DFT results

## bare (0001) surface of β-Si3N4, etch step *Si + *NH2 + HBr(g) → *Si-Br + NH3(g) (HBr turning NH2 into NH3; once the site has reacted with 2 HBr), 1.50 nm² supercell
r2SCAN+rVV10 results
remark: the surface is metastable, as it has a lower form
Hirshfeld charge of the reacting Br in the TS: 0.21 e
Hirshfeld charge of the reacting H in the TS: 0.09 e